DFT results

* Al7As3NP3 (R3m, No. 160): DFT (PBEsol) average volume per atom 20.0 Å³/atom